According to DFT-r2SCAN, Y2Ru2Al (space group C2/c) has a volume of 20.2 Å³/atom. At the r²SCAN+U ΔSCF, scaled to measurement level, Ca<sub>2</sub>SiSe<sub>4</sub> (space group Pnma) shows an estimated energy of Eu²⁺'s lowest 4f-5d absorption of 2.30 eV. At the DFT-r2SCAN level, magnesium dimolybdate (MgMo<sub>2</sub>O<sub>7</sub>) (space group P2<sub>1</sub>) shows an electronic permittivity by r2SCAN of 2.81. At the DFT-r2SCAN level, Mg<sub>2</sub>Mo<sub>3</sub>O<sub>8</sub> (space group R3m) shows a net magnetic moment of 0.00 μB/atom. According to DFT-r2SCAN, PbSbO<sub>2</sub>Cl (space group Cmcm) has a mean electron effective mass of 0.33 m_e. According to DFT-r2SCAN, Ca<sub>2</sub>Hf<sub>5</sub>Be<sub>12</sub> (space group R-3m) (no spin) has a volume of 15.3 Å³/atom. At the r²SCAN+rVV10 level, Au<sub>2</sub>WTe<sub>4</sub> (space group I-42m) shows a net magnetic moment of 0.00 μB/atom. According to r²SCAN+rVV10, the (110) surface of OsGe2 (space group C2/m) has a work function of 4.84 eV. According to r²SCAN+rVV10, ZrSbH (space group P4/nmm) has a density of 7.53 g/cm³, an energy above competing phases of 109 meV/atom, a cohesive energy of 4.37 eV/atom and a states at Fermi level of 0.26 per eV per atom. According to DFT-PBE, Cs<sub>2</sub>Ni<sub>3</sub>Se<sub>4</sub>(0 0 1) (space group Fmmm) (no spin) has an ionization energy of 2.61 eV. According to r²SCAN+rVV10, RhTaO<sub>4</sub>(1 0 0) (space group I4<sub>1</sub>md) has an ionization energy of 6.37 eV. According to DFT-r2SCAN, the (101) surface of Pd6P (space group P4/mmm) has a surface energy of 1.52 J/m2. At the DFT-r2SCAN level, H at an interstitial site in LaNiCu<sub>4</sub> (space group Cmmm) shows a binding energy of one added H atom of 0.22 eV, a volume that one added H atom takes up of 2.6 Å³ and a change of the cell's net moment with one H atom added of 0.00 μB. According to r²SCAN+rVV10, Ca<sub>3</sub>Cu<sub>2</sub>P<sub>2</sub>S (space group R-3m) has a density of 3.67 g/cm³, an energy above competing phases of 4 meV/atom and a cohesive energy of 4.50 eV/atom. According to r²SCAN+rVV10, potassium tetrafluoropalladate(II) (K<sub>2</sub>PdF<sub>4</sub>) (space group C2/m) has a density of 3.72 g/cm³, an energy above competing phases of -27 meV/atom and a cohesive energy of 3.81 eV/atom. At the VASP (PBEsol) level, ZnTe, doped with 10^17.5 cm⁻³ Sb, grown at 320 °C with anion share 0 shows a log10 of the holes per cm³ of 17.36, a log10 of the solubility per cm³ of 18.62 and a supersaturation of -0.242 eV.